DFT results

* CdO₃Sn (Pnma): mBJ hole effective mass mh* harmonically averaged over directions 2.229 m_0
* O₄TiV (Pmn2₁), [001]–[100] shear strain: +2.25%: DFT-PBEsol magnetic moment 0.17 Bohr magnetons per atom